Ge₃O₄ (space group #14), uniaxial [001] strain of +0.75% by r²SCAN+rVV10 → volume 13 Å³/atom